formula, symmetry, theory, result
Au1 Mg2 Zn1, Fm-3m, r2SCAN meta-GGA, lightness in the CIE L*a*b* color space 96; colour parameter a* 0.00; colour coordinate b* 0.00; C*_ab 0.00
ThCr2Si2-type TlCo2S2, I4/mmm, r2SCAN meta-GGA, electronic DOS at the Fermi energy 0.39 per eV per atom
C3 Cr4 Ge3 Sc2, C2/c, r2SCAN meta-GGA, nearest-neighbour bond length d(Cr–C) 2.01 Å; nearest-neighbour bond length d(Sc–C) 2.25 Å; nearest-neighbour bond length d(Cr–Ge) 2.66 Å
Al2 Au1 Tc1, P4/mmm, r2SCAN meta-GGA, orbital-resolved DOS at E_F for Tc 4d (eV⁻¹ per Tc atom) 0.44; orbital-resolved DOS at E_F for Au 5d (eV⁻¹ per Au atom) 0.033; orbital-resolved DOS at E_F for Al 3p (eV⁻¹ per Al atom) 0.11